Simulation summary

* Ca₃Pt₆B₂Si in C2/m, no. 12, neutral missing calcium atom (VCa) (20-fold site), relative to the pure elements, supercell of 36 atoms: HSE06 hybrid DFT (remark: doubtful: it includes the strain energy of another functional's geometry) energy of formation 2.01 eV
* SnSi₂ in P2/m, no. 10, neutral hydrogen interstitial (Hᵢ), 24-site supercell, μ_Si at the Si-rich limit: DFT (PBEsol) energy of formation 0.93 eV
* Zr₁₂AgAl₃ in P4/mmm, no. 123, neutral missing zirconium atom (VZr) (site 2 of 5), relative to the pure elements, supercell of 32 atoms: r2SCAN meta-GGA energy of formation 2.07 eV
* Co₂NiCuAl₄ in Amm2, no. 38, neutral missing copper atom (VCu), relative to the pure elements, supercell of 32 atoms: DFT-LDA (remark: doubtful: it includes the strain energy of another functional's geometry) energy of formation 0.33 eV
* Hf₃Zr₃GaBi₂ in P6̄2m, no. 189, neutral missing bismuth atom (VBi), relative to the pure elements, supercell of 27 atoms: r2SCAN+rVV10 energy of formation 4.22 eV
* V₄CrCo in P4/mmm, no. 123, neutral oxygen interstitial (Oᵢ), relative to the pure elements, supercell of 24 atoms: HSE06 hybrid DFT (remark: doubtful: it includes the strain energy of another functional's geometry) energy of formation -2.80 eV
* Ti2Pd3Te8Se2 in P3m1, neutral Te-on-Pd antisite (site 3 of 3), 45-atom cell, from the pure elements: r2SCAN+rVV10+SOC (remark: doubtful: it includes the strain energy of another functional's geometry) energy of formation 1.63 eV
* MgCu2SiS2Se2 in C2, neutral Si-on-Mg antisite, 32-atom cell, from the pure elements: PET-OMat-S (machine-learned potential) energy of formation 3.57 eV